Calculated properties

- Cs<sub>2</sub>NaMnF<sub>6</sub> (cesium sodium manganese fluoride) [C2/m]: r2SCAN+U C44 15.0 GPa, C55 18.5 GPa, C66 18.3 GPa, C15 0.8 GPa, C25 -3.1 GPa, C35 -0.7 GPa
- intermetallic MgIn<sub>5</sub>Ga<sub>2</sub> [I4/mmm]: r²SCAN Ga 4p electron count per atom (filled states) 1.7, centroid of the occupied Ga 4p PDOS (E<sub>F</sub> = 0) -3.53 eV
- Bi4MgO8 [P-1]: r2SCAN with spin–orbit coupling valence-band spin-splitting energy 0.00 meV, valence-band spin-splitting coefficient α 0.00 eV Å, CB spin splitting 0.00 meV, spin-splitting strength α in the conduction band 0.00 eV Å
- intermetallic Ta<sub>2</sub>NbAu<sub>2</sub> [I4/mmm]: r²SCAN principal component of the electric field gradient at the tantalum site 5.16 ×10²¹ V/m², EFG asymmetry (Ta) 0.00, absolute value of eQV_zz/h at the tantalum nucleus 395 MHz, highest NQR transition frequency for Ta 84.7 MHz, principal component of the electric field gradient at the niobium site 7.01 ×10²¹ V/m², EFG asymmetry (Nb) 0.00
- RbInTe (rubidium indium telluride) [Cmcm]: r2SCAN+rVV10 Rb 4p electron count per atom (filled states) 6.0, centroid of the occupied Rb 4p PDOS (E<sub>F</sub> = 0) -12.38 eV, In 5s electron count per atom (filled states) 1.3, centroid of the occupied In 5s PDOS (E<sub>F</sub> = 0) -5.63 eV, In 5p electron count per atom (filled states) 1.8, Te 5s electron count per atom (filled states) 1.7
- intermetallic Cs<sub>2</sub>NaAlBi<sub>2</sub> [Ibam]: r2SCAN+rVV10 electron effective mass for density of states calculations 0.13 mₑ, N<sub>c</sub> at 300 K 1.1e+18 per cm³, energy offset of the second conduction band from the first 0.23 eV, hole mass 1.3 mₑ, valence-band density-of-states effective mass 3.7 mₑ, 300 K effective density of valence-band states N<sub>V</sub> 1.8e+20 per cm³
- Ba4PtN [C2/m]: r2SCAN+rVV10 mean Bader charge on barium atoms 0.87 e, mean Bader charge on platinum atoms -1.67 e, mean Bader charge on nitrogen atoms -1.83 e
- VSeBr [C2/m]: r2SCAN+rVV10 shifted to the HSE06 gap refractive index in the long-wavelength limit 2.80, optical dielectric constant 7.81, n(589 nm) 3.05, Δn(λ → ∞) 0.390, refractive-index anisotropy at 589 nm 0.957, lowest photon energy with direct absorption coefficient α<sub>dir</sub> ≥ 1 μm⁻¹ 1.38 eV
- PbAsF<sub>5</sub> [P1]: r2SCAN shifted to the HSE06 gap with spin–orbit coupling lowest photon energy with direct absorption coefficient α<sub>dir</sub> ≥ 1 μm⁻¹ 5.57 eV, calculated excess of the optical onset over the energy gap 0.23 eV, lowest photon energy with direct absorption coefficient α<sub>dir</sub> ≥ 10 μm⁻¹ 5.73 eV, direct-transition absorption coefficient α(589 nm) 0.00 per μm, photovoltaic efficiency limit of a 0.5 μm film from direct optical transitions 0.0 %
- RbKMnCl<sub>4</sub> (rubidium potassium manganese chloride) [P2<sub>1</sub>/m]: r2SCAN+U+rVV10 Rb 4p electron count per atom (filled states) 6.0, centre of gravity of the occupied Rb 4p states with respect to the top of the valence band -9.27 eV, K 3p electron count per atom (filled states) 6.0, centre of gravity of the occupied K 3p states with respect to the top of the valence band -12.02 eV, Mn 3d electron count per atom (filled states) 5.2, centre of gravity of the occupied Mn 3d states with respect to the top of the valence band -2.50 eV
- intermetallic RhZn<sub>4</sub>Ga [C2/c]: r²SCAN mean Bader charge on rhodium atoms -0.78 e, mean Bader charge on zinc atoms 0.15 e, mean Bader charge on gallium atoms 0.18 e
- intermetallic FeIr<sub>8</sub> [I4/mmm]: r²SCAN real part ε<sub>1</sub> of the complex permittivity for 633 nm light -22, ε<sub>2</sub> at 633 nm 40
- Zr5Sn3C [P63/mcm]: r²SCAN real part ε<sub>1</sub> of the complex permittivity for 633 nm light 8.3, ε<sub>2</sub> at 633 nm 18
- CsBF<sub>4</sub> [Pnma]: r²SCAN mean Bader charge on cesium atoms 0.96 e, mean Bader charge on boron atoms 2.52 e, mean Bader charge on fluorine atoms -0.87 e
- intermetallic Y<sub>2</sub>HfFe<sub>9</sub> [R-3m]: r²SCAN ρ × λ (worst axis) 26.7 ×10⁻¹⁶ Ω m², current spin polarization 39 %
- Ta3W [R-3m]: r²SCAN DOS(E<sub>F</sub>) (with SOC) 1.02 per eV per atom, cohesive energy per atom with spin-orbit coupling (SOC) 7.56 eV/atom
- LiAgYCl5 [C2/c]: HSE calculated direct band gap 4.96 eV, bandgap calculated with spin–orbit coupling (SOC) 4.94 eV
- intermetallic TiTaZn<sub>4</sub> [Pmmm]: r²SCAN magnitude of m<sub>s</sub>(Ti) with SOC 0.43 μB
- Y<sub>5</sub>PTe<sub>5</sub> [C2/m]: r2SCAN+rVV10 mean Bader basin volume V<sub>Bader</sub> of Y 16.4 Å^3, mean Bader basin volume V<sub>Bader</sub> of P 34.0 Å^3, mean Bader basin volume V<sub>Bader</sub> of Te 42.6 Å^3
- intermetallic Ca<sub>2</sub>NiCu<sub>3</sub>Ga<sub>4</sub> [P-4m2]: r²SCAN ρ × λ (worst axis) 21.9 ×10⁻¹⁶ Ω m²
- intermetallic GdNi<sub>5</sub> [P6/mmm]: r²SCAN (remark: metallic, and in good metals electrons carry most of the heat) Pugh's ductility index (B/G) 2.13, longitudinal speed of sound 5.32 km s⁻¹, v<sub>t</sub> 2.86 km s⁻¹, mean sound velocity v<sub>m</sub> 3.19 km s⁻¹, Debye temperature 401 K, minimum lattice thermal conductivity κ<sub>min</sub> 1.1 W/m·K
- La2RhAs2 [P63/mmc]: r2SCAN+rVV10 mean Bader basin volume V<sub>Bader</sub> of La 22.3 Å^3, mean Bader basin volume V<sub>Bader</sub> of Rh 21.5 Å^3, mean Bader basin volume V<sub>Bader</sub> of As 29.0 Å^3
- HgCoPu<sub>2</sub>O<sub>8</sub> (mercury cobalt plutonium oxide) [Cmmm]: r2SCAN+U Hg 5d electron count per atom (filled states) 9.7, centre of gravity of the occupied Hg 5d states with respect to the top of the valence band -5.42 eV, Co 3d electron count per atom (filled states) 7.1, centre of gravity of the occupied Co 3d states with respect to the top of the valence band -2.98 eV, Pu 6d electron count per atom (filled states) 1.5, centre of gravity of the occupied Pu 6d states with respect to the top of the valence band -3.97 eV
- intermetallic Fe<sub>2</sub>Pt<sub>2</sub>Cu [C2/m]: r²SCAN ω<sub>p</sub> 5.66 eV, root-mean-square Fermi velocity 6.01 ×10⁵ m/s, electrical resistivity times electron MFP 11.0 ×10⁻¹⁶ Ω m², minimum plasma frequency 5.50 eV, largest principal plasma frequency 5.80 eV, ρ<sub>0λ</sub> along the best axis 10.6 ×10⁻¹⁶ Ω m²